formula & space group & system & theory & remark & bulk modulus B0 [GPa] \\
\hline
SrGaAlTe2S2 & Pnc2, #30 & - & GGA-PBEsol & - & 27 \\
MgFeGa & I4mm, #107 & - & SevenNet-0 (machine-learned potential) & not the ground state & 74 \\
ordered AuSeI0.25Br0.75 & P1, #1 & - & PET-MAD-S 1.6 (machine-learned potential) & - & 15 \\
MnCo3Ni & Cm, #8 & - & MEAM (force field) & - & 189 \\
TaIrSi & F-43m & - & PET-OMat-S (machine-learned potential) & - & 205 \\
LiScNiPb & F-43m & - & MACE-MPA-0+D3(BJ) (machine-learned potential) & - & 107 \\
CsAsS2 & R-3m & - & GGA-PBEsol & - & 48 \\
PtNi2Ge3 & P4/mmm, #123 & - & HSEsol & - & 165 \\
MgLa2TlN & P4/mmm, #123 & - & r²SCAN & - & 73 \\
Fr2KBiH2F4 & I4/mmm & - & PET-MAD-S 1.6 (machine-learned potential) & - & 26 \\
Ti2Mo2GeSi & P4mm & - & MACE-MPA-0 (machine-learned potential) & doubtful: the cell is unstable against strain in DFT & 207 \\
LaSc2Al3 & P4/mmm, #123 & - & HSE & - & 69 \\
VFeCoIn & F-43m & - & r²SCAN & not the ground state; doubtful & 129 \\
InGa2NAs2 & Imm2, #44 & - & PET-OMAD-S (machine-learned potential) & - & 81 \\
Cr2InGaO6 & Pm & - & r²SCAN & - & 179 \\
FeCd2 & Cmcm, #63 & - & GGA-PBEsol & - & 91 \\
Co5SbTe2 & I4/mmm, #139 & - & rVV10 & - & 55 \\
MgCd3Te3S & Cm & - & GGA-PBEsol & - & 44 \\
Hf3TaC4 & I4/mmm & - & PET-OMat-S (machine-learned potential) & - & 252 \\
LaLuH4 & P4/nmm, #129 & 2 + 2 superlattice & GGA-PBEsol & - & 79 \\
SrCa2LaNi & P4/mmm & - & PET-OMat-S (machine-learned potential) & - & 25 \\
ordered Cd0.5Hg0.25Zn0.25Se & P-4m2, #115 & - & PET-MAD-S 1.6 (machine-learned potential) & - & 50 \\
NbMoS3Se & P3m1, #156 & - & HSE06+D3(BJ) & - & 69 \\
ordered Sc0.25Al0.5Ga0.25N & Pmm2, #25 & - & GGA-PBEsol & - & 180 \\
ordered RbMg0.5Cd0.5F3 & Fm-3m, #225 & - & GGA-PBEsol & - & 68 \\
CsCuTe & P-6m2, #187 & - & PET-OMat-S (machine-learned potential) & - & 25 \\
ordered Ba0.8Ca0.2O & I4/m, #87 & - & SevenNet-l3i5 (machine-learned potential) & - & 69 \\
ScFe2In & Fm-3m, #225 & - & LDA & doubtful & 157 \\
ordered Mg0.2Hg0.8Se0.8Te0.2 & I-4m2, #119 & - & MACE-MPA-0 (machine-learned potential) & - & 38 \\
Zr2TaNbGe2 & P-4m2 & - & HSE & - & 163 \\
ordered W0.5Mo0.5Ge0.75Si1.25 & P4mm, #99 & - & GGA-PBEsol & - & 210 \\
barium thioaluminate & I422, #97 & - & PET-OMAD-S (machine-learned potential) & - & 33 \\